Computed values

We ran r2SCAN+rVV10 on orthorhombic AgC$_{2}$Sb (Immm) and found that its net magnetic moment is 0.00 μB per atom.
When the (100) face of YIG (YIG) is calculated with r2SCAN+U (remark: may be polar), the surface energy is 1.77 J/m².